Fe<sub>4</sub>Mo (space group I4/mmm, no. 139), (101)-oriented surface, 8.4 Å thick film
functional: DFT-PBEsol
net magnetization: 1.8 Bohr magnetons per atom

InPdTi, film with its surfaces parallel to the (10-10) planes, approx. thickness 8 Å, Mg instead of the outermost In
functional: DFT (r2SCAN)
D(E) averaged from about 0.2 eV below to about 0.2 eV above E<sub>F</sub>: 0.802 states/eV per atom

N<sub>2</sub>Zr<sub>3</sub> (space group R3m, no. 160)
functional: DFT (r2SCAN)
D(E) averaged from about 0.4 eV below to about 0.4 eV above E<sub>F</sub>: 0.628 states/eV per atom

delta-Al<sub>3</sub>Pd<sub>2</sub> (space group P-3m1, no. 164), substitutional tin impurity at the palladium site (Sn<sub>Pd</sub>), 1 out of 18
functional: r2SCAN+SOC
remark: doubtful: it includes the strain energy of another functional's geometry
substitution energy E<sub>sub</sub>: 3.1 eV

B19 PdTi (space group Pmma, no. 51), substitutional hafnium impurity at the titanium site (Hf<sub>Ti</sub>), 1 out of 16
functional: DFT (r2SCAN)
D(E) averaged from about 0.4 eV below to about 0.4 eV above E<sub>F</sub>: 1.048 states/eV per atom

FeTi<sub>4</sub>Zn (space group P4/mmm, no. 123)
functional: optB86b-vdW
D(E) averaged from about 0.2 eV below to about 0.2 eV above E<sub>F</sub>: 0.684 states/eV per atom

Ca<sub>5</sub>MnP<sub>4</sub> (space group Cm, no. 8), (010)-oriented surface, 4.0 Å thick film
functional: HSE12s
remark: not the ground state
net magnetization: 0.5 Bohr magnetons per atom

GaPd<sub>2</sub>Sr<sub>2</sub>, film with its surfaces parallel to the (100) planes, with a thickness of about 10 Å, orientation given in the ordered crystal's own axes
functional: hybrid DFT (HSE06)
vacuum work function: 2.7 eV